Mo3Te2S4 [P3m1], holes; HSE06 with spin–orbit coupling; maximum power factor divided by relaxation time at 300 K 0.32 ×10¹⁰ W/(m K² s); maximum power factor divided by relaxation time at 600 K 0.70 ×10¹⁰ W/(m K² s); maximum power factor divided by relaxation time at 900 K 0.64 ×10¹⁰ W/(m K² s)